Simulation summary

compound	symmetry	system	theory	remark	defect formation energy [eV]
AlGaMgO$_4$	R3m, No. 160	neutral magnesium-on-aluminum antisite defect, 28-atom cell, from the pure elements	PBE	doubtful: it includes the strain energy of another functional's geometry	2.50